{"compound": "amorphous SiO₂ with 4.1 OH per nm² plus the O-MoOF₃* groups left by O-H* + MoOF₄ → O-MoOF₃* + HF", "system": "reaction MoOF3* + H2 → MoHF3(OH)*, simulation cell cross-section 1.45 nm²", "method": "HSE06-D3(BJ)//r2SCAN+rVV10", "remark": "not checked against measurements; one patch of a glass that a learned potential made; the slab has a lower form", "activation barrier (from the adsorbed state) [eV]": 2.45, "transition-state energy (relative to the separated reactants) [eV]": 2.33, "reaction energy (from the separated reactants to the adsorbed products) [eV]": 1.21}
{"compound": "otherwise H-passivated Si(001)-2×1 surface", "system": "reaction SiCl2(g) → SiCl2* (addition to dangling bonds; the Si atom bridges the two sites) at the two atoms of one dimer (bare Si and bare Si), periodic surface cell, 2.36 nm²", "method": "HSE06-D3(BJ)//r2SCAN+rVV10 with a ωB97M-V cluster correction", "remark": "r2SCAN+rVV10 missed its lab check on barriers; a lower path may exist", "activation barrier (from the adsorbed state) [eV]": 1.08, "transition-state energy (relative to the separated reactants) [eV]": -1.01, "reverse barrier [eV]": 1.49}
{"compound": "β-phase Si₃N₄(0001) with surface group densities of 6.0 nm⁻² (NH₂) and 6.0 nm⁻² (NH)", "system": "reaction N-H* + Ta(NMe2)5 → N-Ta(NMe2)4* + HNMe2 (first ligand exchange), periodic surface cell, 1.50 nm²", "method": "r2SCAN+rVV10", "remark": "this method missed its lab check on barriers", "activation barrier (from the adsorbed state) [eV]": 1.54, "transition-state energy (relative to the separated reactants) [eV]": 0.81, "reverse barrier (from the adsorbed products) [eV]": 0.48}